1. ruthenium self-diffusion along the symmetric [1$\bar{1}$00] tilt grain boundary on the (11$\bar{2}$3) plane in hcp Ru: r2SCAN (remark: this method missed its lab check) Ru vacancy migration energy along [1$\bar{1}$00] 0.99 eV, Ru vacancy migration energy along [11$\bar{2}$$\bar{2}$] 1.12 eV, E$_m$ of the Ru self-interstitial along [1$\bar{1}$00] 0.72 eV, E$_m$ of the Ru self-interstitial along [11$\bar{2}$$\bar{2}$] 0.72 eV
2. Ru self-diffusion along the coincidence interface of Ru(0001) with N-terminated wurtzite AlN(000-1), 4:3 lattice match, 30° rotation, strains of 0.5% and 0.5% in AlN: r2SCAN (remark: this method missed its lab check; an idealized interface) Ru vacancy migration energy along [2$\bar{1}$$\bar{1}$0] 1.90 eV, Ru vacancy migration energy along [01$\bar{1}$0] 1.90 eV, E$_m$ of the Ru self-interstitial along [2$\bar{1}$$\bar{1}$0] 0.54 eV, E$_m$ of the Ru self-interstitial along [01$\bar{1}$0] 0.54 eV